Task: estimate the RPBE result for regular Zn–O bond near the interface between amorphous InGaZnO4 and amorphous SiO2 on top of it (0.6 Å into the amorphous SiO2 from interface 1, total charge 0, reaction: Zn-O + HCl → Zn-Cl + H-O) (remark: one path at one site in one model; not checked against measurements).
Answer: energy of the initial state relative to the neutral site alone and HCl in the gas 0.48 eV, energy of the transition state relative to the neutral site alone and HCl in the gas 3.44 eV and energy of the final state relative to the neutral site alone and HCl in the gas 3.29 eV

Q: What does HISS give for oxygen vacancy near the Si4O5N2/Si(001) interface (0.3 Å into the amorphous Si4O5N2 from interface 1, total charge 0, reaction: Si-Si + HCl → Si-Cl + H-Si) (remark: one path at one site in one model; not checked against measurements)?
A: The energy of the initial state relative to the neutral site alone and HCl in the gas is -0.03 eV, the energy of the transition state relative to the neutral site alone and HCl in the gas is 1.83 eV and the energy of the final state relative to the neutral site alone and HCl in the gas is -0.12 eV.